DFT results

formula & symmetry & theory & permittivity at 633 nm (ε1) & permittivity at 633 nm (ε2) \\
\hline
AuCuSe$_2$ & C2/m & r2SCAN+rVV10 & 1.5 & 17 \\
GaMgNi$_2$ & Fm-3m & r²SCAN & -4.1 & 11 \\
ZrTi3Ru4 & Pmmm & r²SCAN & 18 & 34 \\
BCTh & P4$_1$22 & r²SCAN & 1.1 & 12 \\